monoclinic HfO2 (P21/c), Mn interstitial defect (Mn_i) by DD-RSH-CAM (remark: a lower state may be missing; less sure for a partly filled d or f shell; a charge may not be stable; the carriers may be the host's own; this method missed its lab check) => transition level (4+/3+) above Ev 0.16 eV